Computed values

r²SCAN+U run on Cu2NiV2O8 in C2/m finished: bulk modulus = 106 GPa
r2SCAN run on Fe2CoPt in P4/mmm finished: shear modulus = 85 GPa, Young's modulus = 225 GPa
PBEsol+Gutzwiller run on Ti6Al2N in I4/mmm, bands: pbesol finished: mass enhancement by the Gutzwiller approximation = 1.10, electronic heat capacity coefficient γ by the Gutzwiller approximation, per formula unit = 27.1 mJ/(mol K²), root-mean-square local moment along one axis by the Gutzwiller approximation, on the most magnetic site = 1.58 μB
r²SCAN+rVV10 run on Sr2HfS4 in Pbam, (1 1 1) slab finished: surface energy = 0.63 J/m2